{"formula": "free-standing (001) slab of tetragonal (P42/nmc) HfO2 with 6 cation layers", "case": "indexed on a 3.6 × 3.6 × 5.2 Å cell, with 1 × (O added as a peroxide) on each face per 25 Å² cell", "xc": "one-shot HSE06 on r²SCAN+rVV10 orbitals and geometries", "remark": "not checked against measurements; it may have no barrier to the lower form; only metastable", "γ_surf (mean of both faces, relative to the crystal and free O2 at 0 K) [J/m²]": 1.52, "E − E_ref (ref.: bulk monoclinic P21/c with isolated O2 at 0 K) [meV per cation]": 556.7, "oxygen adsorption energy E_ads per adatom in the peroxo configuration, with respect to the clean film and O2 (exothermic if negative) [eV]": 0.293, "Δ(E_vac − E_VBM) relative to the bare film (bulk VBM, mean of the two faces) [eV]": -0.06}